| formula | case | functional | remark | highest harmonic eigenfrequency of the guest with the glass immobilised [cm-1] | harmonic vibrational frequency of the guest's 2nd highest mode with the glass atoms frozen [cm-1] | guest harm. vib. freq. (3rd highest, glass fixed) [cm-1] | 4th highest guest harmonic frequency in the frozen-host approximation [cm-1] | 5th highest guest harmonic frequency in the frozen-host approximation [cm-1] |
|---|---|---|---|---|---|---|---|---|
| SiO2 (amorphous, ordinary density, from bond switching) | one HCl molecule, at one cell's bottleneck, in a ring of 7 Si and 7 O atoms, centred 2.36 Å from the nearest atom of the undisturbed glass, closest contact H to O 1.47 Å, at the transition state | r2SCAN+rVV10 | the glass is a bond-switching model | 2340 | 730 | 530 | 260 | 200 |